{"compound": "hexagonal Ca2Au3Bi", "space_group": "P6/mmm", "method": "r²SCAN", "absorption cross section per particle volume (C_abs/V) for a small sphere immersed in water, 400 to 700 nm [μm²/μm³]": 19, "absorption cross section per particle volume (C_abs/V) for a small sphere immersed in water, 700 to 1350 nm [μm²/μm³]": 9.8}
{"compound": "monoclinic Rb2KTlBr4", "space_group": "P2/m", "method": "HSE", "computed min. direct gap [eV]": 4.65, "computed fundamental gap including spin–orbit effects [eV]": 4.36, "computed minimum direct band gap with spin-orbit coupling [eV]": 4.40}